| compound | symmetry | method | bare plasma frequency ωpl [eV] | root-mean-square Fermi velocity [×10⁵ m/s] | λ × ρ0 [×10⁻¹⁶ Ω m²] | lowest free-carrier plasma energy [eV] | maximum plasma energy ħω_p [eV] | product of bulk resistivity and mean free path (ρ0λ) along the optimal axis [×10⁻¹⁶ Ω m²] |
|---|---|---|---|---|---|---|---|---|
| Co4NiPt3 | Immm | r2SCAN | 5.23 | 4.13 | 9.67 | 5.12 | 5.44 | 9.22 |
| Eu3Cu8Sn4 | P63mc | r2SCAN | 1.26 | 1.51 | 51.7 | 1.14 | 1.31 | 48.8 |
| Pt5SiSb | P4/mmm | r2SCAN | 3.84 | 4.60 | 16.4 | 3.46 | 4.51 | 11.6 |
| Hf3Ni2Ir | Cmmm | r2SCAN | 4.00 | 4.00 | 13.0 | 2.88 | 5.32 | 7.69 |
| MoPt2GeSi2 | Pmc2_1 | r2SCAN | 3.50 | 6.05 | 25.3 | 2.51 | 3.99 | 20.6 |
| LaIr2Al10 | Cmcm | r2SCAN | 2.57 | 3.58 | 29.8 | 2.38 | 2.84 | 22.9 |
| MgAl2 | P6_3/mmc | r2SCAN | 6.80 | 9.88 | 11.0 | 6.79 | 6.80 | 10.8 |
| Ta4GaC2 | Cmcm | r2SCAN | 3.34 | 4.03 | 20.0 | 2.62 | 3.84 | 15.8 |